DFT results

Compound & System & Method & Remark & Log10 of the net rate per site in s⁻¹, ignoring competing reactions (150 °C) & Log10 of the net rate per site in s⁻¹, ignoring competing reactions (250 °C) & Log10 of the net rate per site in s⁻¹, ignoring competing reactions (350 °C) & Log10 of the net rate per site in s⁻¹, ignoring competing reactions (450 °C) \\
\hline
amorphous Si₃N₄ with surface densities of 4.3 NH₂ and 4.3 NH per nm² & reaction N-H* + Mo(MeCp)(CO)2(NO) → N-Mo(CO)2(NO)* + MeCpH (Mo(MeCp)(CO)2(NO) = dicarbonyl(methylcyclopentadienyl)(nitrosyl)molybdenum), 1.16 nm² cell, gas at 10 Pa & transition-state theory on r²SCAN+rVV10 & this method missed its lab check on sticking probabilities; its edge-sharing tetrahedra may be unusually reactive; one patch of a glass that a learned potential made; the slab has a lower form; with estimated vibrations & -9.1 & -7.8 & -6.9 & -6.2 \\
amorphous SiO₂ surface with 4.1 F atoms per nm² & reaction Ru(tmm)(CO)3 → Ru(tmm)(CO)2* + CO (Ru(tmm)(CO)3 = tricarbonyl(trimethylenemethane)ruthenium), 1.45 nm² cell, gas at 10 Pa & transition-state theory on HSE06-D3(BJ)//r²SCAN+rVV10 & r2SCAN+rVV10 missed its lab check on sticking probabilities; a lower path may exist; one patch of a glass that a learned potential made; the slab has a lower form & -16.8 & -13.5 & -11.3 & -9.6 \\